First-principles data

Ag5CuIn2 (Pmm2) | PBE | formation energy: -0.01 eV per atom
ZrSi7C8 (P3m1) | PBEsol | formation energy: -0.16 eV per atom